Simulation summary

formula & space group & case & functional & result \\
\hline
As1 Ga1 & - & temperature: 300, mass of: As, mass: 31.0 & Boltzmann equation in r2SCAN+rVV10, with As's mass set to 31 & directionally averaged κL at 300 K from the r2SCAN phonon BTE with one element's mass altered 89.87 W m⁻¹ K⁻¹; r2SCAN Boltzmann-transport lattice thermal conductivity κl along the best-conducting direction at 300 K after mass substitution on one element 89.87 W m⁻¹ K⁻¹; minimum over directions of the lattice thermal conductivity κl at 300 K from r2SCAN Boltzmann transport with mass substitution on one element 89.87 W m⁻¹ K⁻¹; κ_lat anisotropy ratio (max/min) at 300 K from the r2SCAN phonon BTE with mass substitution on a single element 1.00; r2SCAN BTE isotope-pure κph at T = 300 K, averaged over directions, with one element assigned a different mass 100.84 W m⁻¹ K⁻¹; average phonon linewidth-to-frequency ratio at 300 K from the r2SCAN Boltzmann transport equation with the mass of one element modified 0.34 % \\
Ca1 O6 Sn1 Ti2 & Pmc2₁ & - & r2SCAN & E_f -2.94 eV per atom \\
Pt2Hf3O10 & C2/m & - & r2SCAN0 & E_f -2.52 eV per atom \\
Ca4 O12 Rh1 V3 & P-1 & - & r2SCAN+U & V/N 10.8 Å3/atom \\